1. HgRh₂S₄ [Fd3̄m, #227]: G0W0 with spin-orbit coupling calculated band-gap energy 1.3 eV
2. Mg₁₃Ni₄VO₁₈ [C2/m, #12]: r2SCAN+U volume per atom 9 Å3/atom